Calculated properties

HSE gives P incorporated on the N sublattice in h-BN (Δμ$_{i}$ = 0 for all elements, relative to the elemental phases) (remark: not checked against measurements) a formation energy with Fermi level in mid gap of 5.38 eV, a most stable charge with Fermi level in mid gap of 0.00 e, a formation energy with Fermi level at valence band top (charge +1) of 4.89 eV, a formation energy with Fermi level at valence band top (charge 0) of 5.38 eV, a formation energy with Fermi level at valence band top (charge -1) of 10.29 eV and a formation energy with Fermi level at valence band top (charge -2) of 15.80 eV.
r2SCAN on r2SCAN+rVV10 geometries predicts that a Hf atom (in Cl3Hf; bonded to 3 Cl, and to 3 O of the surface) of the adsorbed product of the step HfCl4 → HfCl3* + Cl* on clean (0001) face of Al$_{2}$O$_{3}$ in the alpha phase (adsorbate coverage of 0.73 per nm²) (remark: the product may have lower forms) has a Bader charge of Hf (ground state) of 2.54 e, a Bader charge of Hf (with the core hole, counting its charge) of 2.58 e and an adsorbate's gain of Bader electrons with the core hole (which overstates the charge transfer) of 0.48.
RPBE + a Boltzmann size-effect model predicts that Zr$_{2}$Si (I4/mcm) (orientation-averaged, single crystal, diffuse surface scattering (p = 0)) (remark: not checked against measurements; its bulk resistivity comes from a calculation that missed its lab check) has a thin-film resistivity at 295 K (5 nm thick) of 49.2 μΩ cm, a thin-film resistivity at 295 K (10 nm thick) of 38.1 μΩ cm, a thin-film resistivity at 295 K (20 nm thick) of 32.2 μΩ cm and a thin-film resistivity at 295 K (50 nm thick) of 28.8 μΩ cm.
ωB97M-V/SMD//B3LYP-D4 with 12 explicit outer waters plus a DLPNO-CCSD(T) correction found without them predicts that the ligand-exchange equilibrium [VO$_{2}$(OH)$_{2}$]⁻ + H$_{4}$SiO$_{4}$ ⇌ [VO$_{2}$(H$_{3}$SiO$_{4}$)(OH)]⁻ + H$_{2}$O in water (ligand, in any protonation state: silicate) (remark: not checked against measurements, and ωB97M-V/SMD's mean absolute error on binding constants is 1.8 log units; a large T1 diagnostic) has a log10 of the equilibrium constant at 25 °C of 2.8.